{"formula": "SrLaAgSe2S", "sg": "Cmcm", "case": "substitutional N impurity at the Se site", "xc": "r²SCAN+rVV10 with HSE06 band edges", "remark": "further charges may be stable", "0–0 transition energy for electron capture starting from charge state 0 [eV]": 1.72, "relaxation energy E_rel (electron capture, initial charge 0) [eV]": 0.52, "avg. phonon energy (e⁻ capture at q = 0) [meV]": 26, "classical ΔE_b for nonradiative electron capture at charge 0 [eV]": 0.68, "free-to-bound emission peak (radiative electron capture, initial q = 0) [eV]": 1.20, "emission bandwidth at 300 K for electron capture by a center of charge 0 [eV]": 0.40}
{"formula": "Sr3In2P4", "sg": "Pnnm", "case": "substitutional Sn impurity at the In site", "xc": "HSE06", "remark": "further charges may be stable", "(+/0) thermodynamic transition level above the valence band edge [eV]": 1.32, "(+/0) thermodynamic transition level below the conduction band edge [eV]": 0.01}